First-principles data

- unsupported 5-cation-layer ZrO2 (111) slab cleaved from the cubic Fm-3m phase, no adsorbates, symmetry imposed: r²SCAN+rVV10 (remark: the same calculation in HSE06 missed its lab check; keeps its phase only while its symmetry is held; the k-mesh can miss a band edge) average bulk-referenced IP of the two surfaces 7.19 eV